4H-SiC, W at the Si position (W_Si), 4H polytype, quasicubic silicon site, +2 charge state, defect density 1 × 10²⁰ cm⁻³, without phonon-electron scattering
functional: r2SCAN + T-matrix and Boltzmann transport
remark: this method missed its lab check on dopants that give free carriers; the defect's scattering is probably a little low
⟨τph-def⁻¹⟩ at 2 THz: 3.9 ns⁻¹
⟨τph-def⁻¹⟩ at 3 THz: 58 ns⁻¹
⟨τph-def⁻¹⟩ at 4 THz: 620 ns⁻¹
⟨τph-def⁻¹⟩ at 6 THz: 150 ns⁻¹
⟨τph-def⁻¹⟩ at 8 THz: 89 ns⁻¹
⟨τph-def⁻¹⟩ at 12 THz: 94 ns⁻¹